Calculated properties

At the r2SCAN on r2SCAN+rVV10 geometries level, a surface Al atom (bonded to 9 Al, and to O of the adsorbate; level with the adsorbate-free surface's top heavy atom; one of 4 alike) beside the adsorbed product of the step O2 → O* + O* (O2 dissociates at its O-O bond) on bare Al(111) (coverage 0.91 per nm²) (remark: the product may have lower forms) shows a Bader effective charge of aluminum in the ground state of 0.64 e, a final-state Bader charge of Al, including the core-hole charge of -0.62 e and an initial-state Al 2p3/2 CLS range over like atoms (max − min) of 0.09 eV. According to r2SCAN on r2SCAN+rVV10 geometries, a surface Al atom (bonded to 3 O, and to F of the adsorbate; 0.3 Å above the adsorbate-free surface's top heavy atom; one of 3 alike) beside the adsorbed product of the step WF5* → WF4* + F* (earlier: WF6 dissociates at its bond to F) on pristine (0001) facet of α-phase Al2O3 (adsorption density 0.73 nm⁻²) (remark: the product may have lower forms) has a Bader effective charge of aluminum in the ground state of 2.48 e, a final-state Bader charge of Al, including the core-hole charge of 2.98 e and an initial-state Al 2p3/2 CLS range over like atoms (max − min) of 1.04 eV. At the r2SCAN level, carbon replacing nitrogen neighboring hafnium replacing aluminum (CN–HfAl) in wurtzite AlN (space group P6_3mc, #186) (defect charge of 0) shows an average net Bader charge of 3 aluminum atoms at a distance of 2.4 Å from the defect centre of 2.37 e, an average net Bader charge of 3 nitrogen atoms at a distance of 2.5 Å from the defect centre of -2.21 e, an average net Bader charge of 5 nitrogen atoms at a distance of 3.9 Å from the defect centre of -2.40 e, an average net Bader charge of 3 aluminum atoms at a distance of 3.9 Å from the defect centre of 2.40 e, a Bader charge of one Al atom 4.0 Å from the defect center of 2.40 e and a Bader charge of one Al atom 5.9 Å from the defect center of 2.40 e.